DFT results

1. gaseous Al(SiH3)Cl, name: chloro(silyl)aluminium: ωB97M-V//ωB97X-D3(BJ) portion of the geometry-optimised anion's extra-electron orbital falling outside the shells occupied in the free atoms 6 %, r_rms of the extra electron's orbital in the relaxed anion 2.3 Å
2. gaseous GaMe2(SiCl3), name: dimethyl(trichlorosilyl)gallium: ωB97M-V//ωB97X-D3(BJ) portion of the geometry-optimised anion's extra-electron orbital falling outside the shells occupied in the free atoms 9 %, r_rms of the extra electron's orbital in the relaxed anion 2.2 Å